First-principles data

amorphous HfO2 with 6.7 OH per nm², reaction O-H* + Hf(NMe2)4 → O-Hf(NMe2)3* + HNMe2 (Hf(NMe2)4 = tetrakis(dimethylamido)hafnium) at a full inhibitor layer of butanoic acid (bound by nPrCOOH + OH* → C4H7O2* + H2O; 5.0 per nm²), less one molecule per cell,, 1.19 nm² cell, gas at 10 Pa by transition-state theory on ωB97M-V//r²SCAN+rVV10 (remark: not checked against measurements; a surface atom is drawn up, over an unknown barrier; an unconfirmed saddle; one patch of a glass that a learned potential made; the top may be a constrained point on the way into the layer; with estimated vibrations) => log10 of the net turnover frequency in s⁻¹ at 150 °C, neglecting competing reactions -9.5, log10 of the net turnover frequency in s⁻¹ at 250 °C, neglecting competing reactions -8.9, log10 of the net turnover frequency in s⁻¹ at 350 °C, neglecting competing reactions -8.4